Simulation summary

Formula & Functional & Shortest adsorbate-to-substrate C–Rh bond distance [Å] & Adsorbate C–O bond length [Å] \\
\hline
CO_ads on rhodium (211) & rev-vdW-DF2 & 2.01 & 1.17 \\